At the HSE06 with spin–orbit coupling level, holes in the valence band of ordered Hf0.5Ti0.5S3 in Pm, #6 shows a Seebeck coefficient at 300 K (doping 1e+18 per cm³) of 539 μV/K, a Seebeck coefficient at 300 K (doping 1e+19 per cm³) of 342 μV/K, a Seebeck coefficient at 300 K (doping 1e+20 per cm³) of 158 μV/K and a Seebeck coefficient at 300 K (doping 1e+21 per cm³) of 62 μV/K.
According to HSE06 with spin–orbit coupling, holes in the valence band of Nb3Sb2Te5 in I-43m, #217 has a Seebeck coefficient at 300 K (doping 1e+18 per cm³) of 640 μV/K, a Seebeck coefficient at 300 K (doping 1e+19 per cm³) of 442 μV/K, a Seebeck coefficient at 300 K (doping 1e+20 per cm³) of 243 μV/K and a Seebeck coefficient at 300 K (doping 1e+21 per cm³) of 73 μV/K.
At the r2SCAN with spin–orbit coupling level, CB electrons in GaNbO4 (gallium niobium oxide) in I-4, #82 shows a Seebeck coefficient at 300 K (doping 1e+18 per cm³) of -620 μV/K, a Seebeck coefficient at 300 K (doping 1e+19 per cm³) of -423 μV/K, a Seebeck coefficient at 300 K (doping 1e+20 per cm³) of -234 μV/K and a Seebeck coefficient at 300 K (doping 1e+21 per cm³) of -100 μV/K.
At the HSE06 with spin–orbit coupling level, holes in the valence band of Ge2OF2 in C2/m, #12 shows a Seebeck coefficient at 300 K (doping 1e+18 per cm³) of 630 μV/K, a Seebeck coefficient at 300 K (doping 1e+19 per cm³) of 432 μV/K, a Seebeck coefficient at 300 K (doping 1e+20 per cm³) of 243 μV/K and a Seebeck coefficient at 300 K (doping 1e+21 per cm³) of 92 μV/K.
According to HSE06 with spin–orbit coupling, electrons in Tl3VS4 in I-43m has a Seebeck coefficient at 300 K (doping 1e+18 per cm³) of -510 μV/K, a Seebeck coefficient at 300 K (doping 1e+19 per cm³) of -321 μV/K, a Seebeck coefficient at 300 K (doping 1e+20 per cm³) of -194 μV/K and a Seebeck coefficient at 300 K (doping 1e+21 per cm³) of -123 μV/K.
According to HSE06 with spin–orbit coupling, electrons in BaC2 in C2/c has a Seebeck coefficient at 300 K (doping 1e+18 per cm³) of -432 μV/K, a Seebeck coefficient at 300 K (doping 1e+19 per cm³) of -239 μV/K and a Seebeck coefficient at 300 K (doping 1e+20 per cm³) of -83 μV/K.
At the HSE06 with spin–orbit coupling level, holes in Ba3W2O9 in R-3m shows a Seebeck coefficient at 300 K (doping 1e+18 per cm³) of 778 μV/K, a Seebeck coefficient at 300 K (doping 1e+19 per cm³) of 580 μV/K, a Seebeck coefficient at 300 K (doping 1e+20 per cm³) of 382 μV/K and a Seebeck coefficient at 300 K (doping 1e+21 per cm³) of 187 μV/K.
At the r2SCAN with spin–orbit coupling level, CB electrons in BaMg2Se3 (barium magnesium selenide) in Immm, #71 shows a Seebeck coefficient at 300 K (doping 1e+18 per cm³) of -387 μV/K, a Seebeck coefficient at 300 K (doping 1e+19 per cm³) of -198 μV/K and a Seebeck coefficient at 300 K (doping 1e+20 per cm³) of -62 μV/K.